Q: What does r²SCAN give for W on C's site in 4H-SiC (space group P63mc) (4H polytype, hexagonal (h) C site, charge +3, 1 unpaired electron, W relaxed off the site, like an interstitial beside a vacancy)?
A: The on-site force constant of W (softest direction) is 22.6 eV/Å², the on-site force constant of W (intermediate direction) is 37.6 eV/Å² and the on-site force constant of W (stiffest direction) is 39.0 eV/Å².

Task: estimate the HSE result for substitutional W in cubic diamond (C) (charge +2, W relaxed off the site) (remark: from a small supercell, whose images affect the defect strongly).
Answer: on-site force constant of W (softest direction) 37.5 eV/Å², on-site force constant of W (intermediate direction) 82.0 eV/Å² and on-site force constant of W (stiffest direction) 82.0 eV/Å²